Simulation summary

Formula	Space group	Functional	Remark	E$_{mix}$ (ref. Sn$_3$Si$_2$Ge and Pb$_3$Si$_2$Ge, both Imm2) [meV/atom]
Ge$_2$Pb$_3$Si$_4$Sn$_3$	Cm	vdW-DF2	doubtful: it includes the strain energy of another functional's geometry	12.39